Calculated properties

Formula	Space group	System	Theory	Remark	Result
BeCdGe$_2$P$_4$	I$\bar{4}$	Ag-for-Cd substitution (AgCd), site fraction 1/5	DFT-r2SCAN	-	lattice parameter a 5.423 Å; unit cell dimension c 10.74 Å; mean dopant-site bond length (CN = 4) 2.427 Å; lattice volume change on a per-atom basis -0.675 %
orthorhombic MgGeN2	Pna21	Cd substituting for Mg, 25% Cd	DFT-HSE06	-	lattice parameter a 5.524 Å; unit-cell edge length b 6.666 Å; unit cell dimension c 5.235 Å; mean dopant-site bond length (CN = 4) 2.225 Å; lattice volume change on a per-atom basis 2.994 %
Ti$_3$C$_2$Si	P6$_3$/mmc	Ge-for-C substitution (GeC), site fraction 1/16	DFT-r2SCAN	-	lattice parameter a 3.101 Å; unit cell dimension c 17.75 Å; mean dopant-site bond length (CN = 6) 2.333 Å; lattice volume change on a per-atom basis 2.591 %
NiCuSn6	R-3	Pd substituting for Ni, 1 in 4	DFT-r2SCAN	-	lattice parameter a 6.280 Å; unit cell dimension c 16.33 Å; mean dopant-site bond length (CN = 6) 2.670 Å; lattice volume change on a per-atom basis 1.116 %
rock-salt SnSe	Fm-3m	Cr substituting for Sn, 1 in 16	DFT-r2SCAN	-	lattice parameter a 5.982 Å; mean dopant-site bond length (CN = 6) 2.822 Å; lattice volume change on a per-atom basis -1.986 %
barium disilicide	P6/mmm	Fe-for-Si substitution (FeSi), site fraction 1/24	DFT-r2SCAN	-	lattice parameter a 4.112 Å; unit cell dimension c 5.157 Å; mean dopant-site bond length (CN = 3) 2.301 Å; lattice volume change on a per-atom basis -0.049 %
InSiTe$_3$	P$\bar{3}$1m	Bi-for-In substitution (BiIn), site fraction 1/6	r²SCAN+rVV10	-	lattice parameter a 7.118 Å; unit cell dimension c 7.282 Å; mean dopant-site bond length (CN = 6) 3.128 Å; lattice volume change on a per-atom basis 1.827 %
Pt$_2$CuAl$_3$	P$\bar{4}$m2	Ni-for-Pt substitution (NiPt), site fraction 1/8	DFT-r2SCAN	-	lattice parameter a 4.113 Å; unit cell dimension c 5.840 Å; mean dopant-site bond length (CN = 8) 2.421 Å; lattice volume change on a per-atom basis -1.749 %
MgZr4Cu	P4/mmm	-	DFT-r2SCAN	-	lattice parameter a 3.169 Å; unit cell dimension c 12.71 Å; ρ 5.889 g/cm^3; avg. NN distance r$_{NN}$ 2.993 Å; shortest nearest-neighbor distance 2.836 Å
cubic perovskite BaMoO$_3$	Pm$\bar{3}$m	Hf-for-Mo substitution (HfMo), site fraction 1/8	DFT-r2SCAN	-	lattice parameter a 4.056 Å; mean dopant-site bond length (CN = 6) 2.056 Å; lattice volume change on a per-atom basis 1.352 %
AgZn$_2$Ga	R3m	In-for-Zn substitution (InZn) (site 1 of 2), 12.5% In-doped	DFT-r2SCAN	-	lattice parameter a 2.965 Å; unit cell dimension c 26.06 Å; mean dopant-site bond length (CN = 12) 2.910 Å; lattice volume change on a per-atom basis 4.412 %
Ga$_4$Al$_2$P$_3$As$_3$	P$\bar{4}$m2	Se-for-P substitution (SeP) (next to 4 Ga), 8.33% Se-doped	DFT-r2SCAN	-	lattice parameter a 3.959 Å; unit cell dimension c 16.63 Å; mean dopant-site bond length (CN = 4) 2.544 Å; lattice volume change on a per-atom basis 0.859 %
YZr$_3$Al$_8$	P3m1	Ti-for-Zr substitution (TiZr) (next to 12 Al, 3 Y and 1 Zr), 11.1% Ti-doped	DFT-r2SCAN	-	lattice parameter a 5.313 Å; unit cell dimension c 8.873 Å; mean dopant-site bond length (CN = 16) 3.178 Å; lattice volume change on a per-atom basis -0.659 %
Zn$_3$GaO$_4$	I$\bar{4}$2m	Al-for-Ga substitution (AlGa), site fraction 1/4	DFT-r2SCAN	-	lattice parameter a 4.588 Å; unit cell dimension c 9.147 Å; mean dopant-site bond length (CN = 4) 1.795 Å; lattice volume change on a per-atom basis -0.762 %
MAX-phase chromium aluminum carbide	-	Si-for-Cr substitution (SiCr), site fraction 1/16	DFT-r2SCAN	doubtful	lattice parameter a 2.857 Å; unit cell dimension c 12.80 Å; mean dopant-site bond length (CN = 3) 1.932 Å; lattice volume change on a per-atom basis 3.833 %
MgZrNi$_2$Bi$_2$	I$\bar{4}$2d	-	DFT-r2SCAN	-	lattice parameter a 6.219 Å; unit cell dimension c 12.43 Å; ρ 8.991 g/cm^3; avg. NN distance r$_{NN}$ 2.671 Å; shortest nearest-neighbor distance 2.639 Å
SrPb3Te4	Cmmm	-	DFT-r2SCAN	-	lattice parameter a 9.320 Å; unit-cell edge length b 13.18 Å; unit cell dimension c 4.653 Å
LaIrZn$_{11}$	P$\bar{1}$	-	DFT-r2SCAN	-	lattice parameter a 5.082 Å; unit-cell edge length b 6.825 Å; unit cell dimension c 6.850 Å
NbSnS$_2$Se$_2$	P$\bar{3}$m1	vanadium-for-Sn substitution, site fraction 1/4	r²SCAN+rVV10	-	lattice parameter a 3.574 Å; unit cell dimension c 11.86 Å; mean dopant-site bond length (CN = 6) 2.439 Å; lattice volume change on a per-atom basis -2.877 %
titanium monofluoride	-	O-for-F substitution (OF) in a sheet, site fraction 1/18	DFT-r2SCAN	-	lattice parameter a 2.957 Å; thickness between the outermost atoms 4.582 Å; mean dopant-site bond length (CN = 3) 1.936 Å; change in the in-plane area per atom 0.321 %
IrNiCuAl	-	film with its surfaces parallel to the (110) planes, with a thickness of about 8 Å	DFT-PBEsol	-	lattice parameter a 4.110 Å; unit-cell edge length b 5.812 Å; avg. NN distance r$_{NN}$ 2.481 Å; thickness between the outermost atoms 6.569 Å
KCuBi$_2$S$_4$	P2$_1$	-	DFT-r2SCAN	-	lattice parameter a 4.022 Å; unit-cell edge length b 14.32 Å; unit cell dimension c 7.199 Å
D022 VPt$_3$	I4/mmm	Ir-for-Pt substitution (Ir$_{\mathrm{Pt}}$) (site 2 of 2), site fraction 1/24	DFT-r2SCAN	-	lattice parameter a 3.865 Å; unit cell dimension c 7.866 Å; mean dopant-site bond length (CN = 12) 2.729 Å; lattice volume change on a per-atom basis -0.246 %
Y6GaSb2	P-62m	-	DFT-r2SCAN	-	lattice parameter a 8.229 Å; unit cell dimension c 4.303 Å; ρ 5.571 g/cm^3; avg. NN distance r$_{NN}$ 3.113 Å; shortest nearest-neighbor distance 2.980 Å